First-principles data

vacuum-separated Hf₀.₅Zr₀.₅O₂ (011) slab containing 8 cation planes and constructed from the antipolar orthorhombic structure (space group Pbca), hkl relative to a 10.0 Å × 5.2 Å × 5.1 Å cell, alternating Hf and Zr cation planes, each surface covered with 6 H₂O per 73 Å² cell | one-shot HSE06 on r²SCAN+rVV10 orbitals and geometries (remark: not checked against measurements) | E_rel w.r.t. monoclinic P21/c bulk and H₂O(g) at 0 K 34.4 meV per cation | ΔE_bulk of the parent phase relative to the m-phase (P21/c) 54.8 meV per cation